{"compound": "Ru/o-Hf0.5Zr0.5O2/Ru stack in short circuit ((111)-oriented Pca2_1 film, (0001)-oriented metal)", "system": "6 cation planes thick, ordered alloy, hcp Ru strained to fit the film, abrupt single-domain model, polarization counted from cubic fluorite, polarized from bottom to top, with one added H atom just under cation plane 3 from the bottom (by its place in the cubic fluorite), one per 45 Å², neutral cell", "method": "r2SCAN+rVV10", "remark": "not checked against measurements", "formation energy of the added H (relative to H2 at 0 K, uncorrected) [eV]": 0.92, "excess Bader electron count due to the defect, summed over the bottom electrode's own atoms": 0.19, "excess Bader electron count due to the defect, summed over the top electrode's own atoms": 0.13, "Bader charge of the added H [e]": 0.59}